First-principles data

DFT (r2SCAN) run on aluminum nitride (AlN) (space group P6_3mc, hexagonal), ordered alloy formed by replacing 1 out of every 8 N atoms with Si, wurtzite-type, modeled with an uncharged Al8N7Si cell in space group P3m1 finished: average lattice parameter a referred to the host unit cell = 3.204 angstrom, c_avg (host-cell basis) = 5.201 angstrom, volume change per Si atom relative to the pure host = 18.8 Å^3
DFT-PBEsol run on carbon (C) (space group Fd-3m, cubic), ordered alloy formed by replacing 1 out of every 16 C atoms with Ga, cell formula C15Ga, SG F-43m, charge 0 finished: average lattice parameter a referred to the host unit cell = 3.702 angstrom
DFT (r2SCAN) run on gallium nitride (GaN) (space group P6_3mc, hexagonal), ordered alloy formed by replacing 1 out of every 8 Ga atoms with Fe, wurtzite-type, modeled with an uncharged Ga7FeN8 cell in space group P3m1 finished: average lattice parameter a referred to the host unit cell = 3.193 angstrom, c_avg (host-cell basis) = 5.196 angstrom, μ(Fe) = 3.90 Bohr magnetons, volume change per Fe atom relative to the pure host = 0.8 Å^3
DFT-PBEsol run on silicon (Si) (space group Fd-3m, cubic), ordered alloy formed by replacing 1 out of every 8 Si atoms with As, cell formula Si7As, SG P-43m, charge 0 finished: average lattice parameter a referred to the host unit cell = 5.450 angstrom
DFT (r2SCAN) run on InP (space group F-43m), ordered alloy with Ga on 1 of 8 In sites, neutral In7GaP8 cell of symmetry F-43m finished: average lattice parameter a referred to the host unit cell = 5.851 angstrom, volume change per Ga atom relative to the pure host = -11.6 Å^3